Calculated properties

vdW-DF-cx gives Cs2Ca2PAs (No. 51) (remark: doubtful: it includes the strain energy of another functional's geometry) an energy relative to the P4mm ordering of -0.471 meV/atom.

r2SCAN+SOC predicts that Sr2Mg2SiGe (No. 11) (remark: doubtful: it includes the strain energy of another functional's geometry) has an energy relative to the P4mm ordering of -0.020 meV/atom.

r²SCAN predicts that CsKNa2Te2 (No. 51) has an energy relative to the P4mm ordering of -2.592 meV/atom.

PBEsol gives K2Mg2SbBi (No. 119) an energy relative to the P4mm ordering of -0.338 meV/atom.

HSE06 predicts that Co2AgCu (No. 119) (remark: doubtful: it includes the strain energy of another functional's geometry) has an energy relative to the P4mm ordering of -11.47 meV/atom.

BEEF-vdW predicts that MnFe9CoPt (No. 139) (I4/mmm order with 100% unlike pairs) (remark: doubtful: it includes the strain energy of another functional's geometry) has an energy relative to the P4mm ordering of -4.004 meV/atom.

HSE06 predicts that MgY2Ag (I-4m2) (remark: doubtful: it includes the strain energy of another functional's geometry) has an energy relative to the P4mm ordering of 11.61 meV/atom.

HSE06 predicts that ZrV2WN2 (No. 119) (remark: doubtful: it includes the strain energy of another functional's geometry) has an energy relative to the P4mm ordering of -97.28 meV/atom.

PET-OMAD-S (machine-learned potential) predicts that LuScNb2Si2 (No. 11) (remark: doubtful: the cells may differ in a second way, such as a distortion that only some of them made, so their differences needn't come from the stated change) has an energy relative to the P4mm ordering of -3.310 meV/atom.

PBEsol predicts that Ca2AlGaN2 (Pmma) has an energy relative to the P4mm ordering of 6.268 meV/atom.